Computed values

Within r2SCAN with spin–orbit coupling, tetragonal intermetallic V2RhPt9 (space group P4/mmm, No. 123) is found to have an orbital moments (spins along c, Rh) of -0.020 μB and an orbital moments (spins along a, Rh) of 0.010 μB. Within r2SCAN, monoclinic intermetallic La4MnZn (space group C2/m, No. 12) is found to have a magnetic moment of 0.00 μB/atom. Within HSE06 with spin–orbit coupling, n-type conduction in antiperovskite copper palladium nitride is found to have a Seebeck coefficient at 900 K (doping 1e+18 per cm³) of -18 μV/K, a Seebeck coefficient at 900 K (doping 1e+19 per cm³) of -21 μV/K, a Seebeck coefficient at 900 K (doping 1e+20 per cm³) of -46 μV/K and a Seebeck coefficient at 900 K (doping 1e+21 per cm³) of -78 μV/K. baryte (barium sulphate) (at T = 300 K) was studied in r2SCAN, where its four phonon percent of heat carrying phonons scattering equals 20 and its tunnelling percent of conductivity equals 24. Within r2SCAN with spin–orbit coupling, holes in Rb4CaBr6 (space group R-3c) (remark: The holes are so heavy that they may hop rather than move in bands, which the calculation assumes) is found to have a highest power factor over relaxation time (300 K) of 2.4 ×10¹⁰ W/(m K² s), a highest power factor over relaxation time (600 K) of 3.2 ×10¹⁰ W/(m K² s) and a highest power factor over relaxation time (900 K) of 3.6 ×10¹⁰ W/(m K² s). Within r2SCAN, cubic intermetallic YbPd3 (space group Pm-3m, No. 221) is found to have an electrons per atom (filled shells, Yb 5d) of 2.0, a band centre from the Fermi level (filled shells, Yb 5d) of -2.75 eV, an electrons per atom (filled shells, Yb 4f) of 13.4, a band centre from the Fermi level (filled shells, Yb 4f) of -1.29 eV, an electrons per atom (filled shells, Pd 4d) of 9.4 and a band centre from the Fermi level (filled shells, Pd 4d) of -2.42 eV. orthorhombic intermetallic FePt2 (space group Cmcm, No. 63) was studied in r2SCAN with spin–orbit coupling, where its orbital moments (spins along c, Fe) equals 0.081 μB and its orbital moments (spins along b, Fe) equals 0.088 μB. Within HSE06, the point defect Cr_In in glassy InGaZnO4 (avg. over sites) (remark: this method failed its lab check; a learned potential made the glass; only 3 of 6 sites gave a value) is found to have an effective correlation energy U (charge +2) of 0.92 eV. Within r2SCAN+rVV10, a bilayer with WSTe on top of PbI2 is found to have an interface dipole of 0.002 eV. The point defect N_O in orthorhombic CaGaO4B (space group Ccc2, No. 37) (8d site (0.2, 0.36, 0.32), growth conditions most favorable to the defect) was studied in r2SCAN with HSE06 band edges, where its formation energy with Fermi level at valence band top (charge +2) equals -0.24 eV. Cr on Ti's site in SrTiN2 (space group P4/nmm) (in the growth that favours it most) was studied in r2SCAN with HSE06 band edges (remark: further charges may be stable), where its formation energy with Fermi level in mid gap equals 0.13 eV. Within r2SCAN, tetragonal intermetallic CoPt6Ga (space group P4/mmm, No. 123) is found to have a field gradient Vzz (Ga) of 0.11 ×10²¹ V/m². The point defect La_In in tetragonal barium lanthanum indium oxide BaLa2In2O7 (space group P42/mnm, No. 136) (in the growth regime where the defect forms most readily) was studied in r2SCAN with HSE06 band edges, where its formation energy with Fermi level at valence band top (charge +2) equals 1.75 eV and its formation energy with Fermi level at valence band top (charge +1) equals 0.78 eV. Within r2SCAN, tetragonal intermetallic MnRuIr2 (space group I4/mmm, No. 139) is found to have a field gradient's asymmetry (Ir) of 0.00, a quadrupole coupling size (Ir) of 107 MHz and a highest NQR line (Ir) of 53.3 MHz. Within r2SCAN with spin–orbit coupling, tetragonal copper manganese aluminum selenide Cu2MnAlSe4 (space group I-4, No. 82) is found to have a magnetic anisotropy constant of -0.074 MJ/m³ and a magnetic anisotropy energy of -0.081 meV per magnetic atom. triclinic C12H18MnO14S2 (space group P-1, No. 2) was studied in r2SCAN with spin–orbit coupling, where its magnetic anisotropy constant equals 0.0031 MJ/m³ and its magnetic anisotropy energy equals 0.0088 meV per magnetic atom. Within r2SCAN+rVV10, rhombohedral intermetallic Ba2MgIr (space group R3m, No. 160) is found to have a nearest neighbours (Mg–Ir) of 2.64 Å, a nearest neighbours (Ba–Ir) of 3.38 Å and a nearest neighbours (Ba–Mg) of 3.39 Å. Within HSE06, the point defect Ag_i in glassy Ta2O5 (avg. over sites) (remark: this method failed its lab check; a learned potential made the glass) is found to have a transition level above valence band (+2/+1) of 0.99 eV and a transition level below conduction band (+2/+1) of 3.89 eV. rhombohedral cesium lithium mercury chloride CsLiHg2Cl6 (space group R-3, No. 148) was studied in r2SCAN+rVV10, where its field gradient Vzz (Hg) equals 3.34 ×10²¹ V/m², its field gradient's asymmetry (Hg) equals 0.00, its quadrupole coupling size (Hg) equals 31.3 MHz and its highest NQR line (Hg) equals 15.6 MHz. Within r2SCAN, Mn2Fe2NiIrGa2 (space group P-4m2) is found to have a field gradient Vzz (Ir) of -4.72 ×10²¹ V/m², a field gradient's asymmetry (Ir) of 0.12, a quadrupole coupling size (Ir) of 93.1 MHz and a highest NQR line (Ir) of 46.7 MHz. Within r2SCAN, the 197Au Mössbauer spectrum of orthorhombic yttrium gold arsenide YAuAs2 (space group Cmce, No. 64) is found to have a quadrupole splitting (Au) of 0.86 mm/s, a field gradient Vzz (Au) of 7.85 ×10²¹ V/m² and a field gradient's asymmetry (Au) of 0.45. Within r2SCAN with spin–orbit coupling, monoclinic zinc chromium oxide ZnCrO3 (space group C2/c, No. 15) is found to have a magnetic anisotropy constant of 0.018 MJ/m³ and a magnetic anisotropy energy of 0.0058 meV per magnetic atom. rhombohedral magnesium manganese palladium antimonide Mg2MnPd4Sb (space group R-3m, No. 166) was studied in r2SCAN with spin–orbit coupling, where its magnetic anisotropy constant equals -0.21 MJ/m³ and its magnetic anisotropy energy equals -0.17 meV per magnetic atom. tetragonal intermetallic NiPdCuAu (space group I-4m2, No. 119) was studied in r2SCAN with spin–orbit coupling, where its orbital moments (spins along [0.18 0 1], Ni) equals 0.069 μB, its orbital moments (spins along [0.18 0 1], Pd) equals 0.011 μB and its orbital moments (spins along [0.18 0 1], Au) equals 0.016 μB.